## orthorhombic Pd3Nb2Se8 (Pbam, #55)
DFT (PBE) results
hole effective mass mh* harmonically averaged over directions: 0.832 mₑ

## trigonal InGaN2 (P3m1, #156), (10-10) in-plane biaxial strain of +1%
DFT (PBE) results
lattice constant c: 5.617 Å
mass density: 6.266 g/cm³
mean NN distance: 2.024 Å
shortest Ga–X distance (X in the first shell): 1.957 Å
first-shell Ga bond distance (max.): 2.063 Å
out-of-plane strain ε⊥ for the (10-10) orientation: -0.726 %